Simulation summary

DD-RSH-CAM gives Ta_{i} in ordered Mg0.75Cd0.25Te in No. 215 (an ordered alloy) a distance from the Ta atom to its nearest neighbour, Te (charge +3) of 2.96 Å, a distance from the Ta atom to its nearest neighbour, Te (charge +2) of 3.03 Å, a distance from the Ta atom to its nearest neighbour, Cd (charge +1) of 2.83 Å and a distance from the Ta atom to its nearest neighbour, Te (charge -1) of 2.82 Å.

When VC (Fm-3m) is measured, a = 4.17 Å (B1). DFT-PBEsol predicts that VC in No. 225 has a lattice constant a of 4.118 Å.

rev-vdW-DF2 predicts that an Au monomer on bare RuO2(110) has a distance to the nearest O atom (at its lowest site) of 2.26 Å, a height above the clean surface's outermost atom (at its lowest site) of 1.21 Å, a Bader charge (at its lowest site) of 0.09 e and a magnitude of its Hirshfeld spin moment (at its lowest site) of 0.02 μB.

transition-state theory on r²SCAN+rVV10 predicts that the reaction OH* + AcOH → OAc* + H2O (surface group's replacement) on hydroxylated (110) face of rutile SnO2 with 4.7 terminal OH and 4.7 bridging OH per nm² (1.29 nm² cell) (remark: not checked against measurements; sensitive to the slab's thickness) has a log10 of the rate constant of crossing the barrier in s⁻¹ (from the adsorbed state, 300 °C) of 4.2 and a log10 of the rate constant of crossing the barrier in s⁻¹ (from the adsorbed state, 400 °C) of 5.3.

DD-r²SCAN gives the (V_{In} + Si_{In}) complex in zinc blende InP in No. 216 (in its lowest form at each charge) a lowest principal value of the elastic dipole (positive if it expands the crystal) (charge -2, Fermi level at the valence band top) of -17.5 eV, a middle principal value of the elastic dipole (positive if it expands the crystal) (charge -2, Fermi level at the valence band top) of -16.7 eV and a highest principal value of the elastic dipole (positive if it expands the crystal) (charge -2, Fermi level at the valence band top) of -14.1 eV.

r²SCAN molecular dynamics predicts that one impact of a neutral 25 eV Cl atom on reconstructed bare β-Si3N4(0001) (incident along the normal, aimed at a point 0.1 Å from the highest Si atom, on a line that passes 0.10 Å from Si 0.6 Å below the top and 1.66 Å from N at the top, slab at 0 K, depths below the host's highest atom, negative above it) (remark: one trajectory, not a mean) has a gain in potential energy (at 0.8 fs) of -0.27 eV, a gain in potential energy (at 6.1 fs) of -0.47 eV, a gain in potential energy (at 11.5 fs) of -0.75 eV, a gain in potential energy (at 16.8 fs) of 1.05 eV, a gain in potential energy (at 22.3 fs) of 13.92 eV and a gain in potential energy (at 29.6 fs) of 8.94 eV.

DD-PBE0 on HSE06 geometries gives the (P_{N} + Mg_{Ga}) complex in wurtzite GaN (charge 0, spin 1/2, about C3v symmetry, nucleus: N with 4 Ga at 1.95 to 1.96 Å, 3.26 Å from the atom with the most spin, mean of 3 alike) an isotropic ¹⁴N hyperfine coupling a of 4.79 MHz, an axial ¹⁴N hyperfine coupling b (A∥ = a + 2b) of 2.54 MHz, a quadrupole coupling eQVzz/h of ¹⁴N of 0.36 MHz and a net spin on the atom (in its Voronoi cell) of 0.047 electrons.

LAK on r²SCAN geometries predicts that an O atom (bonded to 1 In and 2 Ga; 2.99 Å from the defect) at interstitial H (charge -1; as H on metal; nearest metals Ga at 1.7 Å, Zn at 1.7 Å, Ga at 2.5 Å, In at 3.5 Å and In at 3.6 Å) in In-Ga-Zn oxide (amorphous, 2:3:1 metal atomic ratio) (remark: such values missed their lab check; a learned potential made the glass; usually not the lowest form at this charge; includes a lasting rearrangement of the glass; the sign means little, as η is near 1) has a quadrupole coupling C_Q of ¹⁷O of 3.93 MHz.